First-principles data

| Crystal | Symmetry | Case | Method | Remark | Result |
|---|---|---|---|---|---|
| AgRhMg6 | I4/mmm | neutral rhodium-on-magnesium antisite (13-fold site), 72-atom cell | GGA-PBEsol | - | density of electronic states g(E) within roughly 0.4 eV on either side of the Fermi level 0.373 states/eV per atom |
| Ta3B4 | Immm | ruthenium at the tantalum position (7-fold site), 1 in 15 | GGA-PBEsol | - | density of electronic states g(E) within roughly 0.4 eV on either side of the Fermi level 0.302 states/eV per atom |
| Ag2H2F5 (100) | Immm | 3.5 Å film | r²SCAN | - | E_surf 0.3 J/m2 |
| Ti3HfN | Amm2 | - | r²SCAN | - | mass density 7.148 g/cm^3; average nearest-neighbor distance ⟨dNN⟩ 2.105 Å; a 3.105 Å; lattice parameter b 6.961 Å; c-axis length 7.224 Å; mean nearest-neighbour distance of Ti 2.079 Å |
| ZnMg4Sr | Pmma | neutral zinc-on-magnesium antisite (next to 2 Zn), 24-atom cell, from the pure elements | rev-vdW-DF2 | doubtful: it includes the strain energy of another functional's geometry | formation energy 0.0 eV |
| VNbS4 | C2/m | - | HSE06+D3(BJ) | - | max. atomic spin moment ms 1.420 μB |
| AlAg | Fd-3m | zinc at the aluminum position, 1 in 16 | r²SCAN | - | ΔE_sub 0.1 eV |
| NiPt5As | Pmmm | antimony at the arsenic position, 1 in 4 | MACE-MPA-0 (machine-learned potential) | - | ΔE_sub 0.1 eV |